ScCu2N2I (space group P-6m2); r2SCAN; heat of formation -0.26 eV atom⁻¹